DFT results

Task: estimate the rev-vdW-DF2 result for the reaction cyclo[C(CCH3)CCHCHCH]* → cyclo[C(CCH2)CCHCHCH]* + H* on Si-terminated NiSi2(111) (remark: not checked against measurements).
Answer: ΔE_r (each adsorbed species calculated separately) 0.50 eV

Q: What does rev-vdW-DF2 give for the surface step CH₃CCHC(CH₃)O* + O* → CH₃CCHC(CH₂)O* + OH* on the (110) face of molybdenum?
A: The C-H bond length in the transition state (breaking bond) is 1.51 Å, the transition-state H–O distance for the bond being formed is 1.16 Å, the imaginary frequency of the transition state (magnitude, rigid slab) is 1109 cm^-1, the Bader charge on the adsorbate in the transition state (net) is -2.45 e and the ΔZPE‡ (forward) is -0.16 eV.

Q: What does RPBE//rev-vdW-DF2 give for CH₃NH₂ adsorbed on the Al-terminated θ-CuAl₂(001) surface (remark: the same calculation in rev-vdW-DF2 missed its lab check)?
A: The binding energy to the surface (negative if bound) is -0.64 eV and the reaction energy to form it from the gases CH₄, NH₃ and H₂ is 0.52 eV.

Q: What does r2SCAN+rVV10 give for tricarbonyl(trimethylenemethane)ruthenium adsorbed on a full inhibitor layer of ethanol (bound by EtOH → C2H5O* + ½ H2; 4.2 per nm²), less one molecule per cell, on bare Pt(111) (1.67 nm² cell)?
A: The shortest C–Pt distance between the molecule and the surface (C in the molecule, Pt in the surface) is 3.16 Å, the z-position of the precursor Ru relative to the top heavy atom of the undisturbed layer is 2.3 Å and the Bader charge of the adsorbate is 0.01 e.

Q: What does r2SCAN+rVV10//rev-vdW-DF2 give for the reaction Al(CH₃CH(CH₂)CH₃)(CH₂CHCH₂)* → Al(CH₂CHCH₂)* + CH₃CH(CH₂)CH₃* on Al/Rh-terminated RhAl(110) (remark: the same calculation in rev-vdW-DF2 missed its lab check)?
A: The energy barrier for the surface reaction from the adsorbed initial state is 0.83 eV.

Q: What does scalar-relativistic MP2 give for an isolated neutral Be–Mn atom pair (zero of energy at infinitely separated atoms, lowest electronic state obtained) (remark: not checked against measurements)?
A: The interaction energy ΔE_int at 2 Å is 1.479 eV and the interaction energy ΔE_int at 2.2 Å is 0.989 eV.

Task: estimate the LAK result for PtSn4 (Ccce) (r2SCAN structure, axes c < a < b).
Answer: G/A (ballistic) across (001) 0.255 ×10¹⁵ S/m², G/A (ballistic) across (100) 0.238 ×10¹⁵ S/m², G/A (ballistic) across (010) 0.263 ×10¹⁵ S/m², G/A (ballistic) across (110) 0.251 ×10¹⁵ S/m², G/A (ballistic) across (101) 0.252 ×10¹⁵ S/m² and G/A (ballistic) across (011) 0.275 ×10¹⁵ S/m²

Task: estimate the r2SCAN + Landauer transport result for the (301) symmetric tilt boundary with tilt axis [010] in C11b WSi₂ (remark: this method missed its lab check on pure metals' clean boundaries; may not be converged; sensitive to the cell, as the crystal has few channels).
Answer: areal resistance 12.1 fΩ m², R̄ 61.7 % and conductance per area from the Landauer formula 0.05110 ×10¹⁵ S/m²

Q: What does DD-r2SCAN + one-dimensional multiphonon theory with HSE06 coupling give for Te on Si's site next to a vacancy of Si in diamond cubic Si (Fd-3m) (net spin 1 μB at charge +1 and 2 μB at charge 0) (remark: the spin is unsure; the carrier changes its orbital on the way; from an extrapolated curve; other routes probably dominate; such values missed their lab check badly, and real capture can be far faster)?
A: The direct non-radiative multiphonon capture cross-section for electrons at 300 K, defect initially in charge state +1 is 4.3e-19 cm².

Q: What does RPBE//rev-vdW-DF2 give for SiH2Cl2 adsorbed on Ni-terminated δ-Ni2Si(100) (axes b < a < c) precovered with 2.9 CH2CHCH2 per nm² (1.05 nm² cell) (remark: the same calculation in rev-vdW-DF2 missed its lab check on clean surfaces; the layer rearranges into a higher form than its reference, and a lower one may exist)?
A: The binding energy to the surface (negative if bound) is -0.05 eV.

Q: What does hybrid DFT (HSE06) give for an O vacancy near the (11̄00)-oriented 4H-SiC/SiO₂ interface (at a depth of 2.6 Å in amorphous SiO₂ from interface 2, 2-fold coordinated by Si) (remark: one site in one model; a metastable level; this method missed its lab check)?
A: The E(+2/+1) − E_V in terms of the 4H-SiC valence band edge is 0.51 eV, the ε(+2/+1) relative to the conduction band minimum of 4H-SiC, measured downward is 2.63 eV, the trap energy E_T − E_V for the +2/+1 transition, with respect to the a-SiO₂ valence band is 2.94 eV and the E_CBM(a-SiO₂) − ε(+2/+1) is 4.54 eV.

Task: estimate the ωB97M-V/SMD//B3LYP-D4 with 12 explicit outer waters and a learned potential's vibrations result for the aqueous conversion of [La(NH3)(H2O)7]³⁺ (square antiprismatic, singlet) to [La(NH3)(H2O)8]³⁺ (tricapped trigonal prismatic, singlet) (balanced with H2O(l)) (remark: not checked against measurements; unsure by about 10 kJ/mol).
Answer: standard Gibbs energy difference (products − reactants) at 25 °C 17.0 kJ mol⁻¹